First-principles data

Within DFT-r2SCAN, a neutral O vacancy in Sr4Nb2O9 (space group P63/m) (site 6h at 0.45 0.04 0.25, O-rich) is found to have a formation energy without structural relaxation of 6.23 eV and a variation of the total magnetic moment of 0.0 μ_B.
A neutral Pd vacancy in Pd4Si (space group Cmmm) (site 4i at 0 0.36 0, Pd-rich) was studied in DFT-r2SCAN, where its formation energy without structural relaxation equals 1.58 eV and its variation of the total magnetic moment equals 0.0 μ_B.
A neutral Pd vacancy in TiPdGe (space group P-62m) (Pd-rich) was studied in DFT-r2SCAN, where its formation energy without structural relaxation equals 1.99 eV and its variation of the total magnetic moment equals 0.0 μ_B.
A neutral vacancy on the cadmium sublattice in ordered Cd0.5Zn0.5Se (space group P-4m2, tetragonal) (Cd-rich) was studied in r²SCAN+rVV10, where its formation energy without structural relaxation equals 3.94 eV and its variation of the total magnetic moment equals 0.0 μ_B.